First-principles data

When the reaction O-H* + SiH3Cl → O-SiH2Cl* + H2 on methyl-functionalized amorphous SiO2 (model of SiOCH) with 2.8 Si-CH3/nm² and 1.4 OH/nm² (cell footprint 1.45 nm², gas pressure set to 10 Pa) is calculated with transition-state theory on optB88-vdW//r2SCAN+rVV10 (remark: r2SCAN+rVV10 missed its lab check on sticking probabilities; one patch of a glass that a learned potential made; the slab may have a lower form; with estimated vibrations), the log10 of net reaction events per site per second at 150 °C, disregarding competing reactions is -11.6, the log10 of net reaction events per site per second at 250 °C, disregarding competing reactions is -9.3, the log10 of net reaction events per site per second at 350 °C, disregarding competing reactions is -7.7 and the log10 of net reaction events per site per second at 450 °C, disregarding competing reactions is -6.6.
We ran transition-state theory on rev-vdW-DF2//r2SCAN+rVV10 on the reaction C5H7O2* + NH3 → Hacac + NH2* at a full inhibitor layer of acetylacetone (enol) (bound by Hacac → C5H7O2* + ½ H2; 2.5 per nm²) on Ru (0001), bare (cell footprint 1.57 nm², gas pressure set to 10 Pa) (remark: r2SCAN+rVV10 missed its lab check on layers' densities and losses; a higher saddle may lie on the way; the loss may only thin the layer) and found that its log10 of net reaction events per site per second at 150 °C, disregarding competing reactions is -6.9, its log10 of net reaction events per site per second at 250 °C, disregarding competing reactions is -5.4, its log10 of net reaction events per site per second at 350 °C, disregarding competing reactions is -4.4 and its log10 of net reaction events per site per second at 450 °C, disregarding competing reactions is -3.6.
When the reaction N-H* + Ru(EtCp)(NC4H4) → N-Ru(EtCp)* + pyrrole (Ru(EtCp)(NC4H4) = (ethylcyclopentadienyl)(pyrrolyl)ruthenium) at a full inhibitor layer of acetic acid (bound by AcOH + NH2* → C2H3O2* + NH3; 4.3 per nm²), less one molecule per cell, on amorphous Si3N4 with 4.3 NH2 and 4.3 NH per nm² (1.16 nm² cell, gas at 10 Pa) is calculated with transition-state theory on HSE06-D3(BJ)//r2SCAN+rVV10 (remark: not checked against measurements; its edge-sharing tetrahedra may be unusually reactive; one patch of a glass that a learned potential made; the slab has a lower form; with estimated vibrations), the log10 of net reaction events per site per second at 150 °C, disregarding competing reactions is -20.1, the log10 of net reaction events per site per second at 250 °C, disregarding competing reactions is -15.6 and the log10 of net reaction events per site per second at 350 °C, disregarding competing reactions is -12.5.
When the reaction Hf(MeCp)2Me(OMe) → Hf(MeCp)2(OMe)* + Me* (Hf(MeCp)2Me(OMe) = methoxo(methyl)bis(methylcyclopentadienyl)hafnium) at a full inhibitor layer of ethanol (bound by EtOH → C2H5O* + ½ H2; 6.7 per nm²), less one molecule per cell, on W (110), bare (cell footprint 1.48 nm², gas pressure set to 10 Pa) is calculated with transition-state theory on optB88-vdW//r2SCAN+rVV10 (remark: not checked against measurements; a product has no bond to the surface, and might desorb; an unconfirmed saddle; the reference layer relaxed to a lower form; with estimated vibrations), the log10 of net reaction events per site per second at 150 °C, disregarding competing reactions is -20.5, the log10 of net reaction events per site per second at 250 °C, disregarding competing reactions is -18.2 and the log10 of net reaction events per site per second at 350 °C, disregarding competing reactions is -18.0.